Computed values

formula  symmetry  method  volume [Å3/atom]
trigonal In4Te2Se3  P-3m1  rev-vdW-DF2  27.5
hexagonal SrY2Te3  P6_3/mmc  r2SCAN  31.8
L12 titanium trialuminide  Pm-3m  PBEsol  15.4
orthorhombic Sr2PdTiO5  Cmcm  r2SCAN  13.1